compound & symmetry & case & method & remark & result \\
\hline
Mo$_{3}$Al & Pm$\bar{3}$n, No. 223 & bound Ar–vacancy pair, with the vacancy on the Mo site,, Ar next to 6 Mo and 4 Al & r²SCAN & - & vibrational energy ħω of Ar in the fixed host (lowest of three modes) 17 meV; vibrational energy ħω of Ar in the fixed host (middle of three modes) 24 meV; vibrational energy ħω of Ar in the fixed host (highest of three modes) 28 meV \\
reaction Ni(CO)4* → Ni(CO)3* + CO* on Ni-terminated δ-Ni2Si(100) (axes b < a < c) precovered with 2.9 N(CH3)2 per nm² & - & 1.05 nm² cell & rev-vdW-DF2 & this method missed its lab check on clean surfaces' barriers; the layer rearranges into a higher form than its reference, and a lower one may exist; an adsorbed state may be short-lived; it may split as it lands; the saddle is mainly another motion than the bond's breaking & activation barrier from the adsorbed reactant 0.00 eV \\
amorphous In-Ga-Zn oxide (In:Ga:Zn = 10:1:1) & - & Ga atom (bonded to 4 O; 3.18 Å from the defect) at interstitial H (charge -1; as H on metal; nearest metals In at 1.8 Å, In at 2.8 Å, Zn at 2.9 Å, Ga at 3.2 Å and In at 3.2 Å) & r²SCAN & not checked against measurements; a learned potential made the glass; usually not the lowest form at this charge; includes a lasting rearrangement of the glass; without the cell's charged background, about 0.2 eV higher per unit of positive charge; with the core hole its sign may differ & initial-state Ga 1s binding-energy shift (relative to its element's mean in the defect-free film) -0.33 eV; initial-state Ga 1s binding-energy shift (relative to the same atom without the defect) -0.21 eV \\
the reaction WCl5* → WCl4* + Cl* on Si-terminated tetragonal WSi2(112) precovered with 18.5 W per nm² & - & 1.24 nm² cell & harmonic transition-state theory on r2SCAN+rVV10//rev-vdW-DF2 & the same calculation in rev-vdW-DF2 missed its lab check on clean surfaces' barriers; the layer is metastable; the saddle is mainly another motion than the bond's breaking; may be too fast, as any rise to the separated fragments isn't counted; further bonds break past the saddle & log10 of the reaction probability per collision from the gas (300 °C) 0.0 \\